Task: estimate the DFT-PBEsol result for Mg5Au2Zn5 in Pm.
Answer: mean distance from Au to its 12 nearest neighbours 2.856 Å

Q: What does DFT-PBEsol give for Na4Ag3AuTe2Se2 in Fmm2?
A: The mean distance from Au to its 12 nearest neighbours is 3.043 Å.